Al₅AsTe₄ in Immm by HSE -> near-Fermi-level density of states (DOS, window half-width ≈ 0.4 eV) 0.300 states/eV per atom
CsHg in P1̄ by HSE12s+SOC -> near-Fermi-level density of states (DOS, window half-width ≈ 0.4 eV) 0.638 states/eV per atom
NbRu₂Al in Fm3̄m by r²SCAN -> near-Fermi-level density of states (DOS, window half-width ≈ 0.4 eV) 0.074 states/eV per atom
B20 NiSi in P2₁3, In_Ni, 1 in 16 by DFT-LDA -> near-Fermi-level density of states (DOS, window half-width ≈ 0.4 eV) 0.356 states/eV per atom
In₃PSb₂ in P3̄m1, Sb_P[0], 24-atom cell by HSE -> near-Fermi-level density of states (DOS, window half-width ≈ 0.4 eV) 0.418 states/eV per atom
Y6BiP2Te3 in P-1, Sc substituting for Y (next to 1 Bi, 2 P and 3 Te), 1 in 18 by r²SCAN -> near-Fermi-level density of states (DOS, window half-width ≈ 0.4 eV) 0.329 states/eV per atom
In₈N₅As₃ in P3m1, V_In[0] (site 4 of 8), 48-atom cell by GGA-PBEsol -> near-Fermi-level density of states (DOS, window half-width ≈ 0.4 eV) 0.141 states/eV per atom
Nb₅Mo₄Al in P4/mmm by HSE -> near-Fermi-level density of states (DOS, window half-width ≈ 0.4 eV) 0.490 states/eV per atom
Ti₆PdAu in Pm3̄, Zn_Pd, 1 in 4 by WC -> near-Fermi-level density of states (DOS, window half-width ≈ 0.4 eV) 1.220 states/eV per atom
C11b Cr₂Al, Cd_Al, 1 in 9 by vdW-DF3-opt2 -> near-Fermi-level density of states (DOS, window half-width ≈ 0.4 eV) 0.788 states/eV per atom
NbRu5NiAl5 in I-4m2, neutral Al vacancy (site 1 of 3), 24-atom cell by GAM -> near-Fermi-level density of states (DOS, window half-width ≈ 0.4 eV) 0.706 states/eV per atom
Hf₇C₃ in R3̄m, Zr_Hf (site 4 of 4), 1 in 28 by r2SCAN+SOC -> near-Fermi-level density of states (DOS, window half-width ≈ 0.4 eV) 0.549 states/eV per atom
Pt in I4/mmm, Be_Pt, 1 in 36 by r2SCAN+SOC -> near-Fermi-level density of states (DOS, window half-width ≈ 0.4 eV) 1.255 states/eV per atom
NbWS3Se in P3m1, P substituting for Se (site 1 of 2), 25% P by r²SCAN -> near-Fermi-level density of states (DOS, window half-width ≈ 0.4 eV) 0.462 states/eV per atom
Pt2CuAl3 in P-4m2, neutral Al vacancy (next to 4 Pt), 24-atom cell by r2SCAN+SOC -> near-Fermi-level density of states (DOS, window half-width ≈ 0.4 eV) 0.375 states/eV per atom
IrSn in P3̄m1 by r2SCAN+rVV10 -> near-Fermi-level density of states (DOS, window half-width ≈ 0.4 eV) 0.378 states/eV per atom